## Ga7Y2 in P-3m1
DFT (r2SCAN) results
shear modulus G: 32 GPa
tensile modulus: 86 GPa

## Sr2SiO4 in Pnma, (010) surface
DFT (r2SCAN) results
specific surface energy: 0.98 J/m²

## La2Ni4ZnGe3 in P-4m2
r2SCAN, from the Fermi surface results
⟨ω_p⟩: 3.78 eV

## olivine-type Mg2GeSe4
DFT (r2SCAN) results
atomic volume: 24.0 Å³ per atom

## Ca2Ta2O7 in Fd-3m
hybrid DFT (HSE06) results
calculated smallest direct gap: 3.85 eV
calculated electronic band gap E_g with SOC included: 3.80 eV
mass density: 6.48 g/cc
formation energy with respect to competing phases: 14 meV/atom

## TiBa4P4 in P-43n
r2SCAN+rVV10 results
shear modulus G: 20 GPa
tensile modulus: 52 GPa

## Sc4Sr3O9 in R3
r2SCANh results
formation energy: -3.54 eV per atom

## Y8Si11 in Imm2, (123) facet
DFT (r2SCAN) results
specific surface energy: 1.06 J/m²